Mo(NH)F2* dissociation to Mo(NH)F* and F* on the Mo/N termination of β-Mo2N(001) / r²SCAN+rVV10//rev-vdW-DF2 (remark: the same calculation in rev-vdW-DF2 missed its lab check) / activation energy from the adsorbed reactant 0.46 eV
clean Mo(110) surface, reaction [C4H9S]* + GaMe3 → Me* + [C4H9S]GaMe2 (GaMe3 = trimethylgallium) at a full inhibitor layer of butanethiol (bound by BuSH → C4H9S* + ½ H2; 5.9 per nm²), less one molecule per cell,, cell footprint 1.54 nm² / r²SCAN+rVV10 (remark: not checked against measurements) / reaction energy including product desorption, relative to the separated reactants 1.11 eV
m-HfO2, Co at the Hf position / r2SCAN meta-GGA / μ_Co in the PAW sphere at defect charge state q = -2 2.69 μ_B / μ_Co in the PAW sphere at defect charge state q = -3 2.00 μ_B
dissociation of adsorbed N2H4 into adsorbed NH2NH and H on NH-precovered Rh(211) (9.4 NH per nm²), surface cell area 1.07 nm² / r²SCAN+rVV10//rev-vdW-DF2 (remark: not checked against measurements; the slab's lower magnetic state isn't used) / ΔE_rxn (species adsorbed separately) -0.29 eV